[PBE0] c-In₂O₃, Mg–Zn defect pair (MgIn–ZnIn) (remark: the host may rearrange around Mg_In–Zn_In(+1); the host may rearrange around Zn_In(+1)): E_bind ((Mg_{In}–Zn_{In})¹⁺ formed from Mg_{In}⁰ + Zn_{In}¹⁺, > 0 is attractive) = 1.51 eV
[r²SCAN] Zr₀.₇₄₃Ce₀.₂₅₇O₂ (space group #225), random mixed crystal: atomic volume = 12 Å³ per atom
[r²SCAN] Ce₂O₂Te (103) (space group #139), terminated by O over Ce: mean tensile surface stress (τ11 + τ22)/2 = 1.4 N/m
[r²SCAN] Ba₂CuGa₃Al₄ (space group #115), neutral Cu-site vacancy (VCu), Cu-rich regime: defect formation energy = 0.3 eV
[HSE] tetragonal BaTiO₃, Eu substitutional on Ba (EuBa) (remark: By its imaginary polar vibration the perfect crystal would distort at 0 K, and these numbers are for the undistorted form): (1+/0) donor level above the valence band = 2.37 eV, (1+/0) donor level below the conduction band = 0.98 eV
[r²SCAN with HSE06 band edges] Ge(SeO₃)₂ (space group #14), Ge-site vacancy (VGe), in the growth limit that most favours this defect: formation energy (charge -2, Fermi level at VBM) = 11.25 eV, formation energy (charge -3, Fermi level at VBM) = 14.06 eV, formation energy (charge -4, Fermi level at VBM) = 17.87 eV
[HSE] PdSiSe₃ (001) (space group #12), terminated by Se over Si, from the bulk band edges: IP = 6.2 eV
[r²SCAN+rVV10] C₆H₈MnO₄ (311̄) (space group #15), terminated by H (out of HCO) over O (out of H₂O), H, H (out of HC), C (out of HC), 2 H (out of H₂O), C, H, CO (out of HCO) and MnHC₂, from the bulk band edges: IP = 5.5 eV
[r²SCAN] HoPdAs (100) (space group #62), terminated by Ho over Pd: workfunction = 2.6 eV
[r²SCAN] Ag₃AuS₂ (022̄1) (space group #155), terminated by S over Ag, from the bulk band edges: electron affinity (EA) = 4.4 eV
[r²SCAN] CrNiAs2 (space group Pnnm), (110) surface, ending in As over 2 Cr and, on the other side, ending in As over 2 Ni: mean E_surf = 1.08 J/m², azimuthally averaged mean surface stress (tensile > 0) = 1.4 N/m
[r²SCAN+rVV10] Ba₃P₂S₈ (101̄0) (space group #164), terminated by half a plane of Ba over 2 S, from the bulk band edges: IP = 5.2 eV